1. ordered Mg0.75Zn0.25O (space group C2/c), Li_Mg (site 2 of 2), 1/12 substitution: r2SCAN meta-GGA lattice parameter a 10.33 Å, unit cell dimension b 5.935 Å, c 5.177 Å, ⟨d⟩ from the doped site to its 6 NNs 2.152 Å, relative change in volume per atom -0.728 %
2. CaPt2Zn (space group C2/m): r2SCAN meta-GGA lattice parameter a 9.608 Å, unit cell dimension b 5.547 Å, c 8.690 Å
3. In2Ga4P3As3 (space group P1): r2SCAN meta-GGA lattice parameter a 4.013 Å, unit cell dimension b 6.634 Å, c 10.68 Å
4. Ni3GeSe4 (space group I-42m): r2SCAN meta-GGA lattice parameter a 5.400 Å, c 10.81 Å